Computed values

zircon-type ScPO4 [I4_1/amd] / r2SCAN0 (remark: the highest polar mode's) / transverse optical phonon frequency at the Γ point: 1117 1/cm
rock-salt TiN [Fm-3m] / r2SCAN-L / transverse optical phonon frequency at the Γ point: 518 1/cm
tetragonal BiOBr / PBE+D3 (remark: the highest polar mode's) / transverse optical phonon frequency at the Γ point: 451 1/cm
CdCl2 [R-3m] / GGA-PBEsol (remark: the highest polar mode's) / transverse optical phonon frequency at the Γ point: 209 1/cm
ilmenite NiTiO3 [R-3] / PBE+U (remark: the highest polar mode's) / transverse optical phonon frequency at the Γ point: 665 1/cm
rock salt AgF [Fm-3m] / r2SCAN+D4 / transverse optical phonon frequency at the Γ point: 200 1/cm; vs observed: zone-centre TO phonon 5.1 THz (NaCl structure)
CdSiP2 [I-42d] / PBE+D3 (remark: the highest polar mode's) / transverse optical phonon frequency at the Γ point: 484 1/cm
3C-SiC [F-43m] / r2SCANh / transverse optical phonon frequency at the Γ point: 808 1/cm; vs observed: zone-centre TO phonon 796 cm⁻¹ (cubic)
LiH [Fm-3m] / GGA-PBEsol / transverse optical phonon frequency at the Γ point: 621 1/cm; vs observed: zone-centre TO phonon 584 cm⁻¹ (table mostly at 300 K)
c-BP / PET-MAD, harmonic, on a structure that the potential relaxed and DFT didn't / transverse optical phonon frequency at the Γ point: 802 1/cm; vs observed: zone-centre TO phonon 800 cm⁻¹ (zincblende, Raman)
KNb3O8 [Cmcm] / r2SCAN+D4 (remark: the highest polar mode's) / transverse optical phonon frequency at the Γ point: 997 1/cm
rock salt KBr / LDA / transverse optical phonon frequency at the Γ point: 130 1/cm; vs observed: zone-centre TO phonon 116 cm⁻¹ (single crystal)